DFT results

According to optPBE-vdW, Pt₂Mg₄CaSr (space group Pm) has a calculated E_gap of 0.00 eV. According to HSE06, YLa₂Sb₃O₈I₂ (space group I4mm) has a calculated E_gap of 1.99 eV. According to PBEsol, the (0001) surface of VNi3 (space group P63/mmc) (8.2 Å film) has a surface energy of 2.46 J/m2. According to PBEsol, Ge substituting for Al in γ′-Ni3Al (space group Pm-3m) (25% Ge) has a DOS within ~0.4 eV of EF of 0.923 states/eV per atom, a spin polarisation of the electronic states near the Fermi level of -19.71 %, a net μ_spin per cell of 2.167 Bohr magnetons and a max. atomic spin moment ms of 0.196 Bohr magnetons. At the r2SCAN+rVV10 level, Co₃Ir₄Ru(110) surface (space group P4/mmm) (5.6 Å film) (remark: doubtful: it includes the strain energy of another functional's geometry) shows a surface energy of 3.20 J/m2. According to mBJ, a bismuth substitutional on hafnium (BiHf) in hafnium germanate (HfGeO₄) (space group C2/c) (1 in 4) has a net μ_spin per cell of 1 Bohr magnetons and a max. atomic spin moment ms of 0.180 Bohr magnetons. When ZnTiO3 (R-3) is measured, the band gap is 3.1 eV. According to r2SCANh, ilmenite-type ZnTiO3 (space group R-3) has a calculated maximum bandgap in the neighbourhood of the Fermi energy of 4.380 eV and a calculated HOMO-LUMO energy gap ΔEHL of 4.380 eV. According to vdW-DF-cx, a thin film exposing the (010) face of SnNiPd (about 9 Å thick (on the ordered crystal's own axes), with Cu for the outermost Pd) has an E_vac − EF of 4.31 eV. According to PBEsol, the (100) surface of Sc2Te (space group C2/m) (22.5 Å film) has a surface energy of 0.63 J/m2. At the r2SCAN level, Al₄Ru₅Nb(110) surface (space group P4/mmm) (6.4 Å film) shows a DOS within ~0.2 eV of EF of 0.939 states/eV per atom. At the r2SCAN level, Hg₂Cd₂STe₃(112̄0) surface (space group R3m) (4.5 Å film) shows a mean NN distance of 2.656 angstrom, a film thickness measured between the outermost atomic centers of 2.984 angstrom and a min. internuclear distance of 2.472 angstrom. At the LDA level, Sb substituting for Pb (next to 2 S and 4 Se) in Pb5SSe4 (space group I4/m) (1 in 15) (remark: doubtful: it includes the strain energy of another functional's geometry) shows a substitution energy of 1.13 eV. In the lab, bulk CaF2 (Fm-3m) shows a band gap of 12.0 eV (298 K). According to r2SCAN+D4, the (311) surface of CaF2 (space group Fm-3m) (11.4 Å film) has a calculated E_gap of 6.53 eV. At the LDA level, Al₅AgTi₄ (space group P4/mmm) shows a DOS within ~0.4 eV of EF of 0.762 states/eV per atom. According to r2SCAN+D3(BJ), a niobium substitutional on titanium (NbTi) in Al₂TiCl₈ (space group C2/c) (1 in 4) has a unit-cell parameter a of 17.02 angstrom, a unit-cell edge length b of 7.524 angstrom, a length of lattice vector c of 11.78 angstrom, a mean dopant-site bond length (CN = 6) of 2.591 angstrom and a lattice volume change on a per-atom basis of 0.163 %. At the HSE06 level, a neutral gallium-on-rhodium antisite defect (GaRh) in Ga₃PdRh₂Sc₃ (space group P31m) (27-atom cell, from the pure elements) (remark: doubtful: it includes the strain energy of another functional's geometry) shows an E_f of 0.73 eV. According to r2SCAN, a neutral sodium vacancy (VNa) (site 1 of 2) in CrScNa₂Se₄ (space group P2/m) (32-atom cell) (remark: doubtful: the moment doesn't fit the electron count, so bands are partly filled on this k-mesh) has a net μ_spin per cell of 11.44 Bohr magnetons and a max. atomic spin moment ms of 3.085 Bohr magnetons. At the r2SCAN level, a neutral magnesium-on-rhodium antisite defect (MgRh) in Ag₃Rh₂Mg₄ (space group P3̄m1) (36-atom cell) shows a DOS within ~0.4 eV of EF of 0.317 states/eV per atom. At the HISS level, a germanium substitutional on silicon (GeSi) in Zr₃SiN (space group Cmcm) (1 in 6) shows a DOS within ~0.4 eV of EF of 0.343 states/eV per atom. At the r2SCAN level, Nb2Mn3Si (space group P63/mmc) shows a crystallographic density Dx of 7.751 g cm⁻³, a mean NN distance of 2.542 angstrom, a unit-cell parameter a of 4.872 angstrom, a length of lattice vector c of 7.895 angstrom and an average distance between Si and its 6 nearest neighbours of 2.441 angstrom. At the MACE-MPA-0 (machine-learned potential) level, Rb₂Te₅ (space group C2/m) shows an average volume per atom of 41.4 Å³/atom. At the PBEsol level, the (010) facet of dicalcium manganate (Ca₂MnO₄) (space group Pbam) (4.6 Å film) shows an ionization potential (IP) of 3.83 eV. At the r2SCAN level, a neutral N vacancy in Mn7InN2 (space group P4/mmm) (40-atom cell) shows a mean outward NN displacement Δr around the defect of -0.033 angstrom and a greatest distance moved by any host atom of 0.060 angstrom. At the HSE12 level, SnGe₃O₈ (space group P2/m) shows a calculated maximum bandgap in the neighbourhood of the Fermi energy of 4.064 eV and a calculated HOMO-LUMO energy gap ΔEHL of 4.064 eV.